Computed values

the reaction Si2H6* → 2 SiH3* on Ir(111) precovered with 2.5 Me-amd per nm² (1.61 nm² cell, Me-amd: N,N'-dimethylacetamidinate) was studied in RPBE//rev-vdW-DF2 (remark: not checked against measurements; it may split as it lands; a bond is so stretched that an adsorbate may be little more than its pieces), where its reaction energy (each species adsorbed separately) equals -3.05 eV.
An O atom (bonded to 1 In, 1 Ga and 1 Zn; 3.59 Å from the defect) at an O vacancy (charge +2; the missing O was bonded to 1 In, 1 Ga and 1 Zn; nearest metals In at 2.1 Å, Zn at 2.3 Å, Ga at 2.6 Å, Ga at 3.7 Å and Ga at 3.9 Å) in amorphous In-Ga-Zn-O (In:Ga:Zn = 1:2:1) was studied in LAK on r²SCAN geometries (remark: such values missed their lab check; a learned potential made the glass), where its quadrupole coupling C_Q of ¹⁷O equals 5.51 MHz.
Within r²SCAN, a Zn atom (bonded to 3 O; to 4 O without the defect; 2.55 Å from the defect) at an O vacancy holding one H (charge +1; as H on metal; the missing O was bonded to 1 Ga and 2 Zn; nearest metals Ga at 1.8 Å, Zn at 1.9 Å, Zn at 2.6 Å, Zn at 3.4 Å and Ga at 3.4 Å) in amorphous GaZnO_x (Ga/Zn = 1/2) (remark: not checked against measurements; a learned potential made the glass; without the cell's charged background, about 0.2 eV higher per unit of positive charge; with the core hole its sign may differ) is found to have an initial-state Zn 1s binding-energy shift (relative to its element's mean in the defect-free film) of 0.93 eV and an initial-state Zn 1s binding-energy shift (relative to the same atom without the defect) of 1.04 eV.
Within RPBE//r²SCAN+rVV10, the ligand transfer F* + SiCl4 → Cl* + SiFCl3, which hands Cl to a top Al atom (originally bonded to 5 F) on surface site with coordination number 5 on α-AlF3(01-12) (1.92 nm² cell) (remark: not checked against measurements) is found to have an energy of the most strongly bound state found (relative to the separated reactants) of -0.12 eV.
interstitial hydrogen in the subsurface region of stepped Rh(211) (the most weakly bound atom of an adsorbed layer of 15.5 H atoms/nm² (11 per cell), with the others left on the surface, most stable site 2.15 to 4.3 Å deep) was studied in r²SCAN+rVV10 on rescaled rev-vdW-DF2 geometries (remark: the same calculation in rev-vdW-DF2 missed its lab check on pure metals; the slab may have a lower magnetic state), where its energy relative to H on the surface equals 0.68 eV.
Within r²SCAN, an O atom (bonded to 2 In and 1 Ga; 3.23 Å from the defect) at an O vacancy (charge 0; the missing O was bonded to 2 In and 1 Ga; nearest metals In at 1.8 Å, Ga at 1.8 Å, In at 2.5 Å, Ga at 3.6 Å and Ga at 3.6 Å) in amorphous InGaO_x (In/Ga = 1/2) (remark: such values missed their lab check; a learned potential made the glass) is found to have a quadrupole coupling C_Q of ¹⁷O of 5.81 MHz and a field-gradient asymmetry η of 0.48.
Within r²SCAN, IrAl (CsCl prototype), Σ3 (112)[1-10] symmetric tilt grain boundary, Cl on Al site (substituting on the most open Al site, one solute atom per 0.88 nm²) (remark: not checked against measurements) is found to have a segregation energy from a substitutional site in bulk IrAl (negative if bound) of -0.42 eV.
Within r²SCAN, interstitial N paired with the Ti vacancy (N_{i}–V_{Ti}) in pentatitanium trisilicide (P63/mcm, #193) (vacancy on the 4d Ti site) (remark: not checked against measurements; a lower pair with a displaced host atom isn't counted; only metastable, as the same atoms are lower as a pair) is found to have a formation energy relative to that of N's most stable site (extreme Ti-rich limit, where a native defect costs no energy) of 7.16 eV, a formation energy relative to that of N's most stable site (extreme Si-rich limit, where a native defect costs no energy) of 5.59 eV and a formation energy relative to that of N's most stable site (chemical potentials midway between their two extremes) of 6.38 eV.